Simulation summary

Calculations on Gd2Cu4Ge3Si [#99] with PBE+U yield a ΔHf of -0.5 eV per atom.
With LDA, we obtain for rock-salt cadmium selenide a ΔHf of -0.4 eV per atom. When CdSe (wurtzite, P63mc) is measured, the formation enthalpy is -34.6 kcal/mol (298 K).
Calculations on Li4Zn2PbSn [#166] with SevenNet-l3i5 (machine-learned potential) yield a ΔHf of -0.2 eV per atom.
Calculations on FeCo4Ni3 [#115] with PET-OMat-S (machine-learned potential) yield a ΔHf of 0.0 eV per atom.
With PBEsol, we obtain for HfZrTi2O8 [#119] a ΔHf of -3.3 eV per atom.
With LDA, we obtain for PdCoNi2 [#216] (remark: doubtful: it includes the strain energy of another functional's geometry) a ΔHf of 0.2 eV per atom.
With PBEsol, we obtain for ZrTiMn [#74] (remark: doubtful: it includes the strain energy of another functional's geometry) a ΔHf of -0.2 eV per atom.
With PBEsol, we obtain for LiCo6Bi4 [#187] (remark: doubtful) a ΔHf of 0.5 eV per atom.
Calculations on HoOs2Sn2 [#139] with PBEsol yield a ΔHf of 0.1 eV per atom.
Calculations on Mg4GeSiO8 [#156] with PBEsol yield a ΔHf of -2.6 eV per atom.
Calculations on WSeTe [#156] with LDA (remark: doubtful: it includes the strain energy of another functional's geometry) yield a ΔHf of -0.3 eV per atom.
With PET-OMat-S (machine-learned potential), we obtain for Ta2VP3 [#174] a ΔHf of -0.3 eV per atom.
With MACE-MPA-0 (machine-learned potential), we obtain for Pb4Sn2Se4TeS [Amm2] a ΔHf of -0.5 eV per atom.
With SevenNet-0 (machine-learned potential), we obtain for NiZnNI [#160] a ΔHf of 0.3 eV per atom.
Calculations on MgZn5S6 [R3] with BLYP yield a ΔHf of -1.0 eV per atom.
Calculations on Hf4Co7Ge6 [#229] with PBE yield a ΔHf of -0.6 eV per atom.
Calculations on ZnGeSi2P4 [I-4] with PBE yield a ΔHf of -0.1 eV per atom.
With PBEsol, we obtain for Mg2HgSe2S [#36] a ΔHf of -0.9 eV per atom.
Calculations on PbSi3C2Ge2 [#8] with PET-OMAD-S (machine-learned potential) yield a ΔHf of 0.3 eV per atom.
Calculations on TaCr4C5 [#166] (FM spin arrangement) with LAK (remark: doubtful: it includes the strain energy of another functional's geometry) yield a ΔHf of 0.1 eV per atom.
With PW91, we obtain for V6PtSi [#200] (remark: doubtful: it includes the strain energy of another functional's geometry) a ΔHf of -0.4 eV per atom.
With r2SCAN, we obtain for InAlPAs [R3m] (remark: doubtful: it includes the strain energy of another functional's geometry) a ΔHf of -0.5 eV per atom.
Calculations on InGaTe2 [P3m1] with r2SCAN+D3(BJ) yield a ΔHf of -0.4 eV per atom.
Calculations on PtZrP2 [#129] with PBEsol yield a ΔHf of -0.9 eV per atom.